Calculated properties

| compound | space group | case | measured | theory | remark | result |
|---|---|---|---|---|---|---|
| chalcopyrite AgAlSe<sub>2</sub> | No. 122 | - | band gap = 2.55 eV (chalcopyrite) | r2SCAN+D3(BJ)-ATM | - | theoretical maximum bandgap in the neighbourhood of the Fermi energy 1.826 eV; theoretical highest occupied to lowest unoccupied eigenvalue gap 1.826 eV |
| Cs2AsBr5 | I4mm | neutral Br vacancy (site 2 of 2), 32-atom cell | - | PBEsol | - | theoretical maximum bandgap in the neighbourhood of the Fermi energy 0.940 eV; theoretical highest occupied to lowest unoccupied eigenvalue gap 0.940 eV |
| CsH<sub>6</sub>AsC<sub>2</sub>Se<sub>2</sub> | No. 15 | silicon at the arsenic position (SiAs), site fraction 1/4 | - | evGW0@r2SCAN | doubtful | theoretical maximum bandgap in the neighbourhood of the Fermi energy 3.211 eV |
| Sr2Bi2O2Se3 | C2/m | S substituting for Se (10-fold site), 1 in 9 | - | HSE06 | - | theoretical maximum bandgap in the neighbourhood of the Fermi energy 1.735 eV; theoretical highest occupied to lowest unoccupied eigenvalue gap 1.735 eV |